The reaction Si-H + HBr → Si-Br + H2 of one molecule with one Si-H bond in amorphous H12Si108 (a-Si:H, 10 at.% H) (at one representative 1.5 Å bond, attacked Si with bond lengths Si–H 1.50 Å and Si–Si 2.38, 2.39 and 2.41 Å, leaving H bonded to 1 Si) was studied in r2SCAN on r2SCAN+rVV10 geometries (remark: not checked against measurements; a learned potential made the glass; some cells of the glass have a lower form), where its energy of the pre-reaction complex relative to the gas-phase molecule and the bare glass equals 1.47 eV.
clean monoclinic HfO2(001) substrate after Si2H6 adsorption (molecular adsorption, coverage 0.95 nm⁻²) was studied in ωB97M-V//r2SCAN+rVV10 (remark: not checked against measurements; the surface is metastable, as it has a lower form; at best metastable, as a reacted form is lower in r2SCAN+rVV10; a bond of the surface opens), where its binding energy to the surface (negative if bound) equals -1.62 eV.